Computed values

We ran r2SCAN+rVV10 on In4Al2As3Sb3 [C2] (remark: doubtful: it includes the strain energy of another functional's geometry) and found that its formation energy is -0.31 eV per atom.